Simulation summary

Hg2 Sb1 Zr1 in I-4m2, -0.8% isotropic strain within the (001) plane | DFT (PBEsol) | average DOS within approximately ±0.2 eV of the Fermi level 0.495 states/eV per atom | mean Fermi velocity ⟨vF⟩ 4.502 10⁵ m/s | energy difference ΔE with respect to the unstrained lattice 1.395 meV per atom | ⟨σ∥⟩ (tension positive) -1.361 GPa
C8H6I4 in P-1, at 4.5 gigapascals | SCAN | harmonic mean of the directional hole effective masses 0.818 m0
C3NH5Br, nanosheet | rVV10 | ionization energy 6.65 eV
Ca1 H6 Mg1 Sr1 in P3m1 | hybrid DFT (HSE06) | atomic volume 11.2 A^3/atom
Sc2GaAlN4 in Cm | PET-OMAD-S+D3(BJ) (machine-learned potential) (remark: without LO-TO splitting) | ω_max(Γ) 700 cm^-1
Mo1 Se2 Te2 Zr1 in P-3m1 | r²SCAN+rVV10 | E_form -0.73 eV per atom
Sr2SnCl8 in C2/m | PET-MAD-S 1.6+D3(BJ) (machine-learned potential) (remark: without LO-TO splitting) | ω_max(Γ) 359 cm^-1
Co1 Ni3 in P63/mmc | DFT (PBEsol) | magnetic moment 0.90 μ_B/atom; vs observed: Co1 Ni3 (Fm-3m): saturation moment per atom 0.9 μB (extrapolated to 0 K and infinite field, magnetic induction)
Cd1 Mo1 Ti2 in P4/mmm | MS-B86bl | calculated bandgap 0.00 eV
Ti3NbC2N2 in R3m | hybrid DFT (HSE06) (remark: doubtful: it includes the strain energy of another functional's geometry) | E_form -1.31 eV per atom
C4 Cr1 Mo1 Si2 in P3m1 | DFT (r2SCAN) | magnetic moment 0.16 μ_B/atom
TaTi3Si4C8 in R3m, at 2 GPa | DFT (PBEsol) | atomic volume 11.6 A^3/atom
PtCu15 in P-6m2 | GFN1-xTB (tight binding) | atomic volume 14.1 A^3/atom
Mg1 Te1 in P42/mnm, uniaxial [100] strain of +1%, laterally clamped | DFT (PBEsol) | strong-absorption edge at α = 10 × 10⁴ cm⁻¹ 3.297 eV | reflectance (589 nm) 21.09 % | RI at 589 nm 2.698 | extinction coefficient at 589 nm 0.000 | RI at 193 nm 1.391 | extinction coefficient at 193 nm 2.328
SrCaAg2AsP in P-3m1 | PBEsol0 | calculated direct band gap 1.152 eV
Ba1 Hf1 Nb1 O6 Pb1 in P4/nmm | DFT (PBEsol) | energy per atom referenced to the F-43m atomic arrangement 3.804 meV per atom